Formula & Space group & Case & Functional & Remark & Surface energy [J/m2] \\
\hline
Rh & Fm-3m & (001) surface, 9.4 Å film & optB88-vdW & doubtful: it includes the strain energy of another functional's geometry & 2.65 \\
Y$_2$SnN & R$\bar{3}$m & (11$\bar{2}$0) facet, 5.2 Å film & MACE-MPA-0 (machine-learned potential) & - & 1.12 \\
Ni7In3 & C2/m & (100) surface, 6.5 Å film & DFT (PBEsol) & - & 1.58 \\
ZrTiCu & P4/nmm & (100) facet, 6.1 Å film & DFT (LDA) & doubtful: it includes the strain energy of another functional's geometry & 2.30 \\
Ba$_2$MgAsSb & Cmc2$_1$ & (100) facet, 4.7 Å film & SG4 & doubtful: it includes the strain energy of another functional's geometry & 0.55 \\
Ga$_2$AlB$_2$As$_5$ & R3m & (11$\bar{2}$0) facet, 5.6 Å film & HSEsol & doubtful: it includes the strain energy of another functional's geometry & 0.75 \\
Pt$_2$Pd$_2$Sn & C2/m & (001) facet, 13.3 Å film & hybrid DFT (HSE06) & doubtful: it includes the strain energy of another functional's geometry & 1.80 \\
CsInBr$_3$ & R$\bar{3}$ & (10$\bar{1}$0) facet, 9.4 Å film & MACE-MPA-0 (machine-learned potential) & - & 0.12 \\